Task: estimate the PET-OMat-S (machine-learned potential) result for AuCuCoSn (P3m1).
Answer: Hill shear modulus 20.23 GPa, isotropic Young's modulus in the Voigt–Reuss–Hill (VRH) scheme 56.79 GPa, elastic modulus C11 118.2 GPa, elastic modulus C12 95.47 GPa, elastic modulus C13 76.30 GPa and elastic modulus C33 152.4 GPa

Task: estimate the DFT (PBEsol) result for N2 Ti1 Zr1 (P6̄m2, no. 187) ((0001) plane strained biaxially by -0.75%).
Answer: a-axis length 3.025 Å, cell parameter along the c axis 5.274 Å, ρ 6.638 g/cm^3, average nearest-neighbor distance 2.168 Å, shortest center-to-vertex distance in the Ti coordination polyhedron 2.146 Å and first-shell Ti bond distance (max.) 2.146 Å

Q: What does DFT (LDA) give for a 2D sheet of O4 W1 Zn1?
A: The ionization potential (IP) is 7.96 eV.

Q: What does MACE-MPA-0+D3(BJ) (machine-learned potential) give for Hf1 O6 Pb2 Ti1 (P4mm, no. 99) (uniaxially strained by +0.5% along [001])?
A: The volume is 13.6 Å³/atom.

Task: estimate the DFT (PBE) result for Al2 O6 Pb1 Ti1 (P4/mmm, no. 123) (10 GPa).
Answer: volume change -4.772 %

Task: estimate the PBE+D3(BJ) result for Hf1 Pt1 S4 (P2/m, no. 10) (uniaxially strained by -1.5% along [001]) (remark: without LO-TO splitting).
Answer: maximum zone-center phonon frequency (no LO-TO splitting) 350 cm^-1

Task: estimate the Stillinger-Weber (force field) result for Cd4 S1 Se1 Te2 (R3m, no. 160) (remark: without LO-TO splitting).
Answer: maximum zone-center phonon frequency (no LO-TO splitting) 343 cm^-1

Q: What does LAK give for Fe1 O4 V1 (Immm, no. 71)?
A: The net spin moment is 0.00 μB per atom.

When CdTe (F-43m) is measured, the shear modulus is 14.2 GPa and the Young's modulus is 38.4 GPa. When CdTe (zincblende, F-43m) is measured, the Poisson's ratio is 0.41, the longitudinal speed of sound is 3.4 km/s (300 K) and the transverse speed of sound is 1.7 km/s (300 K).
Task: estimate the MACE-MPA-0 (machine-learned potential) result for rock-salt CdTe (Fm-3m).
Answer: Hill shear modulus 18.98 GPa, isotropic Young's modulus in the Voigt–Reuss–Hill (VRH) scheme 49.82 GPa, relative energy vs. the wurtzite polymorph 179.9 meV per atom, ν_VRH 0.312, polycrystalline longitudinal sound velocity 3.180 km s⁻¹ and polycrystalline transverse sound velocity 1.662 km s⁻¹

Q: What does PET-OMat-S (machine-learned potential) give for ScGa3O6 (Cm) (+2.4% biaxial strain in the (001) plane)?
A: The volume is 11.9 Å³/atom.

Task: estimate the PW91 result for O8 Ti2 V1 W1 (Pmmm, no. 47) ([100] axis strained by -1.5%, remaining dimensions unchanged).
Answer: average DOS within approximately ±0.4 eV of the Fermi level 0.466 states/eV per atom, spin polarization near E_F 54.75 %, largest atomic spin magnetic moment 1.265 Bohr magnetons, E_strained − E_unstrained 3.054 meV per atom and σ (uniaxial, tension positive) -6.084 GPa

Task: estimate the HSE06@PBE result for Mo2 S1 Se1 Te2 (P3m1, no. 156) ((0001) plane strained biaxially by +1.5%) (remark: doubtful: the step to a band edge, which was taken from another method's bands, may not hold here).
Answer: calculated minimum direct band gap 0.811 eV

Task: estimate the DFT (PBE) result for Al1 Ti1 W1 (P6̄m2, no. 187).
Answer: DOS(E_F) 0.462 states/eV per atom and ⟨v_F⟩ 4.909 10⁵ m/s

Q: What does HSE06@PBE give for Ge2 N2 O1 (Cmc2₁, no. 36)?
A: The calculated minimum direct band gap is 3.995 eV.

Task: estimate the DFT (PBEsol) result for C1 Hf1 N2 Ti2 (Imm2, no. 44) (uniaxially strained by -1% along [100]).
Answer: a-axis length 3.050 Å, lattice constant b 4.337 Å, cell parameter along the c axis 9.284 Å, ρ 8.500 g/cm^3, average nearest-neighbor distance 2.129 Å and shortest center-to-vertex distance in the Ti coordination polyhedron 2.102 Å

Task: estimate the DFT (PBE) result for a 2D sheet of S1 Sb8 Se6 Te5 (remark: doubtful).
Answer: conduction band minimum below the vacuum level 3.96 eV